According to r2SCAN, Te substituting for Co in PtCoO2 (R-3m) (1 in 7) (remark: doubtful) has a substitution energy E_sub of 5.67 eV. At the N12 level, a germanium dopant on a tellurium site (GeTe) in Cu2HgSnTe4 (I-42m) (1/16 substitution) shows a substitution energy E_sub of 1.47 eV. According to PBEsol, a silver dopant on a palladium site (AgPd) in CaMg8Pd4 (C2/m) (1/8 substitution) has a substitution energy E_sub of 0.96 eV. According to PBEsol, a germanium dopant on a bismuth site (GeBi) in Cs4Au2AsBi (Amm2) (1/4 substitution) has a substitution energy E_sub of 1.00 eV.